First-principles data

Task: estimate the HSE06 hybrid DFT result for Zn2SeS (space group P-4m2).
Answer: volume 22 Å³/atom

Task: estimate the HSE06+D3 result for KMgP (space group #129).
Answer: volume 23 Å³/atom

Q: What does r2SCAN meta-GGA give for Zr$_2$CoAl$_3$ (space group #166)?
A: The volume is 17 Å³/atom.

Q: What does HSEsol give for Cs7RbPd4I24 (space group Fmm2)?
A: The volume is 40 Å³/atom.